DFT results

1. Fe2CoMn3 (space group P2/m): PBEsol+SOC (remark: not the ground state; doubtful) density of states N(E) averaged over approximately EF ± 0.2 eV 1.481 states/eV per atom
2. Sc2LaNC2 (space group P-3m1, No. 164), at the lattice parameters of LaSc2NO2: r2SCAN density of states N(E) averaged over approximately EF ± 0.2 eV 0.892 states/eV per atom
3. YLuAl6 (space group P-6m2): MGGAC (remark: doubtful) density of states N(E) averaged over approximately EF ± 0.2 eV 0.310 states/eV per atom
4. LuSi (lutetium monosilicide) (space group Cmcm, No. 63): HISS density of states N(E) averaged over approximately EF ± 0.2 eV 0.348 states/eV per atom
5. VCu3 (space group Pm-3m): r2SCAN density of states N(E) averaged over approximately EF ± 0.2 eV 0.531 states/eV per atom, mean Fermi speed 4.014 10⁵ m/s, spin polarization near EF -7.15 %, highest spin magnetic moment among all atomic sites 2.373 μB
6. Nb2TiSiC4 (space group P3m1), +1.5% shear strain between [1-100] and [0001]: r2SCAN density of states N(E) averaged over approximately EF ± 0.2 eV 0.443 states/eV per atom, strain energy 0.520 meV/atom, shear stress σs 0.900 GPa
7. MnPd2Pb intermetallic (space group Fm-3m, No. 225), at the lattice parameters of MnPd2Sn: PBEsol density of states N(E) averaged over approximately EF ± 0.2 eV 0.468 states/eV per atom, mean Fermi speed 6.265 10⁵ m/s, spin polarization near EF -15.45 %, highest spin magnetic moment among all atomic sites 3.940 μB
8. Nb2VRh intermetallic (space group P4/mmm, No. 123), biaxial ε∥ = +1.5%, (001) plane: LDA density of states N(E) averaged over approximately EF ± 0.2 eV 0.916 states/eV per atom, mean Fermi speed 2.930 10⁵ m/s